Calculated properties

Task: estimate the PET-OMAD-S (machine-learned potential) result for HfTiMo2CN3 [P3m1] (+3.6% uniaxial strain along [1-100]).
Answer: average volume per atom 11 A^3/atom

Q: What does RPBE+D3 give for InGaPAs [#156] (remark: doubtful: it includes the strain energy of another functional's geometry)?
A: The E_f is -0.3 eV/atom.